Q: What does r2SCAN molecular dynamics give for the recoil ejection of C from the surface of adsorbate-free TiC(100) (PKA: outermost C with 5 C–Ti bonds to the surface, E_PKA = 9.722 eV, direction: outward normal, cell: 0.75 nm², temperature: 0 K, one trajectory)?
A: The local magnetic moment in the atomic spheres of the C at 4.38 fs is 0.00 μ_B, the local magnetic moment in the atomic spheres of the C at 9.17 fs is 0.00 μ_B, the local magnetic moment in the atomic spheres of the C at 13.88 fs is 0.77 μ_B, the local magnetic moment in the atomic spheres of the C at 20.71 fs is 1.00 μ_B, the local magnetic moment in the atomic spheres of the C at 28.97 fs is 1.05 μ_B and the local magnetic moment in the atomic spheres of the C at 37.34 fs is 1.06 μ_B.